DFT results

BiLuO2Y (space group Cmmm), 1/1 SL; r2SCAN; mean Lu–neighbor distance (4 nearest neighbors): 2.186 Å